r2SCAN+U run on SrCa3Mn3TiO12 (space group Amm2) finished: average Bader volume of Sr = 14.7 Å3, average Bader volume of Ca = 11.6 Å3, average Bader volume of Mn = 6.3 Å3, average Bader volume of Ti = 6.3 Å3, average Bader volume of O = 11.7 Å3
r2SCAN+U+rVV10 run on Mn2GeCl6 (space group #12) finished: average Bader volume of Mn = 11.2 Å3, average Bader volume of Ge = 16.3 Å3, average Bader volume of Cl = 29.6 Å3
DFT-r2SCAN run on ZnRhF6 (space group #163) finished: average Bader volume of Zn = 8.5 Å3, average Bader volume of Rh = 10.4 Å3, average Bader volume of F = 12.9 Å3
DFT-r2SCAN run on AgPdO(PO4) (space group #2) finished: average Bader volume of Ag = 17.1 Å3, average Bader volume of Pd = 11.5 Å3, average Bader volume of P = 2.9 Å3, average Bader volume of O = 12.6 Å3
DFT-r2SCAN run on ZrNiRhIn (space group F-43m) finished: average Bader volume of Zr = 13.3 Å3, average Bader volume of Ni = 15.0 Å3, average Bader volume of Rh = 20.1 Å3, average Bader volume of In = 16.9 Å3
DFT-r2SCAN run on Sr2Ca (space group #8) finished: average Bader volume of Sr = 43.6 Å3, average Bader volume of Ca = 66.9 Å3
DFT-r2SCAN run on cubic K2SiF6 (space group Fm-3m) finished: average Bader volume of K = 18.6 Å3, average Bader volume of Si = 2.3 Å3, average Bader volume of F = 14.8 Å3
DFT-r2SCAN run on BaPdCuP2 (space group #119) finished: average Bader volume of Ba = 22.5 Å3, average Bader volume of Pd = 18.1 Å3, average Bader volume of Cu = 13.4 Å3, average Bader volume of P = 19.4 Å3
DFT-r2SCAN run on CaSc2O4 (space group #62) finished: average Bader volume of Ca = 11.3 Å3, average Bader volume of Sc = 8.3 Å3, average Bader volume of O = 13.5 Å3
r2SCAN+U run on AgFe(SeO3)2 (space group #33) finished: average Bader volume of Ag = 18.6 Å3, average Bader volume of Fe = 7.6 Å3, average Bader volume of Se = 14.1 Å3, average Bader volume of O = 14.5 Å3
r2SCAN+U run on Ca3Co2Si4O14 (space group #15) finished: average Bader volume of Ca = 12.3 Å3, average Bader volume of Co = 8.0 Å3, average Bader volume of Si = 2.8 Å3, average Bader volume of O = 14.6 Å3
r2SCAN+rVV10 run on Y6Sb3TeSe2 (space group C2/m) finished: average Bader volume of Y = 16.7 Å3, average Bader volume of Sb = 40.6 Å3, average Bader volume of Te = 39.6 Å3, average Bader volume of Se = 34.0 Å3
DFT-r2SCAN run on Mg2VNi3Sb3 (space group Cc) finished: average Bader volume of Mg = 5.8 Å3, average Bader volume of V = 11.7 Å3, average Bader volume of Ni = 16.9 Å3, average Bader volume of Sb = 27.8 Å3
DFT-r2SCAN run on La2Pd4GeSb3 (space group P-4m2) finished: average Bader volume of La = 23.1 Å3, average Bader volume of Pd = 20.8 Å3, average Bader volume of Ge = 19.3 Å3, average Bader volume of Sb = 23.9 Å3
DFT-r2SCAN run on Sr3MgH8 (space group #186) finished: average Bader volume of Sr = 18.4 Å3, average Bader volume of Mg = 5.9 Å3, average Bader volume of H = 11.5 Å3
DFT-r2SCAN run on Cu2Te2Se (space group #2) finished: average Bader volume of Cu = 15.4 Å3, average Bader volume of Te = 32.4 Å3, average Bader volume of Se = 26.3 Å3
DFT-r2SCAN run on ordered CaAu2Ga0.5Al1.5 (space group #115) finished: average Bader volume of Ca = 14.3 Å3, average Bader volume of Au = 32.0 Å3, average Bader volume of Ga = 16.9 Å3, average Bader volume of Al = 9.3 Å3
DFT-r2SCAN run on Pd4Pt4In (space group #139) finished: average Bader volume of Pd = 14.8 Å3, average Bader volume of Pt = 16.7 Å3, average Bader volume of In = 13.4 Å3
r2SCAN+U run on MgCoF5 (space group P21/c) finished: average Bader volume of Mg = 4.7 Å3, average Bader volume of Co = 7.3 Å3, average Bader volume of F = 14.1 Å3
DFT-r2SCAN run on La2PdPtZn (space group P21/m) finished: average Bader volume of La = 23.5 Å3, average Bader volume of Pd = 28.9 Å3, average Bader volume of Pt = 25.9 Å3, average Bader volume of Zn = 17.1 Å3
DFT-r2SCAN run on K2Sr2TeO6 (space group #12) finished: average Bader volume of K = 21.1 Å3, average Bader volume of Sr = 17.6 Å3, average Bader volume of Te = 8.9 Å3, average Bader volume of O = 17.4 Å3
r2SCAN+rVV10 run on FeMo2O8(O2) (space group #2) finished: average Bader volume of Fe = 8.3 Å3, average Bader volume of Mo = 9.2 Å3, average Bader volume of O = 14.5 Å3
DFT-r2SCAN run on Nb2AlB6 (space group #191) finished: average Bader volume of Nb = 11.7 Å3, average Bader volume of Al = 4.2 Å3, average Bader volume of B = 8.9 Å3
r2SCAN+rVV10 run on Cs2Ce2Se5 (space group Cmce) finished: average Bader volume of Cs = 37.9 Å3, average Bader volume of Ce = 19.3 Å3, average Bader volume of Se = 33.3 Å3